Formula  Symmetry  System  Method  Density of electronic states g(E) within roughly 0.4 eV on either side of the Fermi level [states/eV per atom]
InPd3Mg4  No. 123  neutral Mg(In) defect, periodic cell with 32 atoms  HSE06  0.293